{"compound": "Li migration in the +1 charge state along O-Si⁴⁺-O at the Si(001)/SiO2 interface (model A, around site 30, Si-O-Si angles 161° and 154°)", "method": "r²SCAN (VASP, relaxed, cutoff ev: 650, force limit: 0.015)", "migration energy barrier [eV]": 0.92}
{"compound": "B migration along the Si¹⁺–Si¹⁺–O path at the Si(110)/SiO2 interface under -1.2% strain (model A, entry 30, Si–Si bond length 2.36 Å, Si–O–Si bond angle 143°)", "method": "HSE06 (CP2K, on relaxed structures, mesh: 1, relaxer: hse06)", "migration energy barrier [eV]": 1.02}
{"compound": "Si migration along O-Si⁴⁺-O at the Si(001)/SiO2 interface under +0.7% strain (model A, around site 8, Si-O-Si angles 134° and 125°)", "method": "PET-MAD (a learned potential)", "migration energy barrier [eV]": 0.73}
{"compound": "S migration along Si²⁺-O-Si⁴⁺ at the Si(001)/SiO2 interface (model A, across site 29, Si-O-Si angle 171°)", "method": "HSE06 (VASP, on relaxed structures, arrangements: 3, test path: True)", "migration energy barrier [eV]": 0.68}
{"compound": "Ge hopping along Si²⁺-O-Si³⁺ at a Si(110)/SiO2 interface, model D (across 12: Si-O-Si 134°)", "method": "PET-MAD (a learned potential)", "migration energy barrier [eV]": 0.73}
{"compound": "fluorine diffusion via the Si⁰–Si²⁺–O pathway at the SiO2/Si(001) interface (model B, entry 22, d(Si–Si) = 2.35 Å, ∠Si–O–Si = 142°, charge q = -1)", "method": "hybrid DFT (HSE06)", "migration energy barrier [eV]": 1.46}
{"compound": "Se migration along O-Si⁴⁺-O at the Si(001)/SiO2 interface (model B, around site 21, Si-O-Si angles 150° and 141°)", "method": "HSE06 (VASP, on relaxed structures, cutoff ev: 600, fock grid: Normal, spin orbit: False)", "migration energy barrier [eV]": 0.42}
{"compound": "P hopping along O-Ge(for Si⁴⁺)-O at a Si(001)/SiO2 interface, model A (around 28: Si-O-Si 148° and 148°)", "method": "HSE06 (VASP, on relaxed structures, arrangements: 3, test path: True)", "migration energy barrier [eV]": 1.61}
{"compound": "single O migration step along Si–O–Si, with both Si atoms in oxidation state +4, in noncrystalline SiO2 (model C, across 14, 127° Si–O–Si angle)", "method": "HSE06 (CP2K, on relaxed structures, auxiliary basis: admm-tz2p)", "migration energy barrier [eV]": 1.16}
{"compound": "Si hopping along Si⁰-Ge(for Si³⁺)-O at a Si(001)/SiO2 interface, model A (entry 1: Si-Si 2.39 Å, Si-O-Si 118°)", "method": "HSE06 (VASP, on a learned potential's structure, mesh: 2, spin orbit: False)", "migration energy barrier [eV]": 0.96}
{"compound": "germanium migrating along a path of two O-substituting CH2 units joined by Si⁴⁺ at the interface between (110) silicon and SiO2 (model D, around site 6, with Si–O–Si angles of 127° and 123°)", "method": "HSE06 (CP2K, on relaxed structures, mesh: 1, spin orbit: False)", "migration energy barrier [eV]": 0.34}
{"compound": "P hopping along Si³⁺-NH(for O)-Si⁴⁺ at a rough Si(001)/SiO2 interface (across 24: Si-O-Si 152°)", "method": "r²SCAN (CP2K, on a learned potential's structure)", "migration energy barrier [eV]": 1.13}
{"compound": "O hopping along O-V(for Si⁴⁺)-CH2(for O) in amorphous SiO2, model A (around 55: Si-O-Si 132° and 126°)", "method": "PET-MAD (a learned potential)", "migration energy barrier [eV]": 0}
{"compound": "Ga migration along the Si⁰-Si³⁺-O path at a rough Si(001)/SiO2 interface (entry 2, Si-Si bond length 2.27 Å, Si-O-Si angle 124°) in the +1 charge state", "method": "HSE06 (VASP, on relaxed structures, repeats: 1x2x1, spin orbit: False)", "migration energy barrier [eV]": 1.70}
{"compound": "carbon migration along the Si⁰–Si³⁺–O pathway in model A of the interface between (110) silicon and SiO2 (entry 62, with Si–Si bond length 2.34 Å and Si–O–Si bond angle 150°) under an applied strain of -3.5%", "method": "r²SCAN (VASP, relaxed, force limit: 0.03)", "migration energy barrier [eV]": 3.80}
{"compound": "phosphorus diffusion via Si¹⁺–O–Si²⁺ at a rough SiO2/Si(001) interface (across 19, ∠Si–O–Si = 146°)", "method": "HSE06 (VASP, on relaxed structures, arrangements: 3, force limit: 0.15)", "migration energy barrier [eV]": 0.56}
{"compound": "N hopping along Si⁰-Si²⁺-O at a Si(111)/SiO2 interface, model B (entry 20: Si-Si 2.34 Å, Si-O-Si 134°)", "method": "PET-MAD (a learned potential)", "migration energy barrier [eV]": 4.60}
{"compound": "antimony diffusion along the Si²⁺–O–Si⁴⁺ bridge (across site 5, ∠Si–O–Si = 130°) in Si(111)/SiO2 interface model A strained by -1.2%", "method": "HSE06 (VASP, on relaxed structures, arrangements: 3, test path: True)", "migration energy barrier [eV]": 0.48}
{"compound": "hydrogen diffusion via Si⁰-Si³⁺-O in Si(110)/SiO2 interface model H (entry 52, d(Si-Si) = 2.31 Å, ∠Si-O-Si = 146°)", "method": "r²SCAN (VASP, on a learned potential's structure, mesh: 2)", "migration energy barrier [eV]": 1.36}
{"compound": "O–Si(IV)–O jump of sodium around site 40 in model B of amorphous SiO2 (∠Si–O–Si = 129° and 131°)", "method": "hybrid DFT (HSE06)", "migration energy barrier [eV]": 1.71}